{"compound": "zinc-blende CdTe", "space_group": "F-43m", "system": "Zr substituting for Cd, 1 in 16", "method": "DFT-LDA", "ΔE_sub [eV]": 1.12}
{"compound": "Au₃Bi₂Na₂Rb", "space_group": "R3̄m", "method": "SevenNet-l3i5+D3(BJ) (machine-learned potential)", "formation energy from the elements [eV per atom]": -0.33}